Simulation summary

| Crystal | Space group | System | Functional | Remark | Result |
|---|---|---|---|---|---|
| Zr$_2$Y$_3$N$_4$ | P$\bar{3}$m1, trigonal | - | r2SCAN+rVV10 | - | exfoliation energy 166.6 meV/Å²; exfoliation energy per atom 180 meV/atom; Fermi-level DOS of the isolated layer 0.42 per eV per atom; Φ$_{monolayer}$ 4.01 eV; monolayer thickness between outermost atomic centers 10.80 angstrom |
| AlHg$_2$AgTe$_4$ | I$\bar{4}$2m, tetragonal | vacancy on the silver sublattice (V$_\text{Ag}$) | HSE | - | (0/-) acceptor level above the valence band 0.02 eV; (0/-) acceptor level below the conduction band 0.95 eV |
| NbNiB | Cmcm | (110) surface, ending in Nb over Ni | r²SCAN | - | specific surface energy 3.58 J m⁻² |
| HfO2 | Pca21 | Zr on Hf's site next to interstitial H | HSE | - | (+/-) transition level above the valence band 4.03 eV; (+/-) transition level below the conduction band 2.05 eV |
| Mn6Ge2B | P-62m | dilute Cu solute | r²SCAN | it replaces Mn | E$_{sol}$ at the solubility limit 0.69 eV; solute misfit volume -1.5 Å³ per solute atom |
| Sr$_2$GeO$_4$(011) slab | P2$_1$/c, monoclinic | top layer O, then O, O and Ge | r²SCAN | - | calculated surface band gap 3.66 eV |
| monoclinic NbAlO$_4$(001) slab | - | top layer 2 O, then Al, from the bulk band edges | HSE | - | electron affinity χ 3.21 eV |
| AlIn$_2$Sb$_3$ | I$\bar{4}$m2, tetragonal | hydrogen interstitial (H$_\text{i}$), optimal growth conditions for forming the defect | r2SCAN+rVV10 with HSE06 band edges | - | formation energy with the Fermi level at midgap 1.68 eV |
| SnPb$_3$Te$_4$(210) slab | Pm$\bar{3}$m, cubic | top layer a half layer of Pb$_2$Te$_2$, then PbSnTe$_2$, from the bulk band edges | HSE | - | VBM depth below vacuum 4.15 eV |
| Ca2ScSbO6 | P21/c | Ca on Sc's site | HSE | further charges may be stable | (+/-) transition level above the valence band 0.68 eV; (+/-) transition level below the conduction band 5.11 eV |
| Au$_2$Se$_4$O$_{11}$ | C2/c, monoclinic | oxygen self-interstitial (O$_\text{i}$), chemical potentials set by the host's decomposition products | r2SCAN with HSE06 band edges | - | formation energy with the Fermi level at midgap 1.22 eV |
| Pd$_2$CaP$_2$ | I4/mmm, tetragonal | - | r²SCAN | - | d$_{NN}$(P–P) 2.17 angstrom; closest Pd–P contact distance 2.47 angstrom; closest Ca–P contact distance 3.12 angstrom |